First-principles data

Compound  Case  Theory  Remark  (+1/+2) double donor level above the valence band [eV]  Pressure coefficient of ε(+2/+1) − EV [meV/GPa]  Pressure coefficient of the (+2/+1) transition level relative to the conduction band, as depth below the CBM [meV/GPa]
c-boron nitride  Be-for-B substitution next to a N monovacancy, most stable geometry for each charge state  DD-r2SCAN  not checked against measurements  1.37  -16  20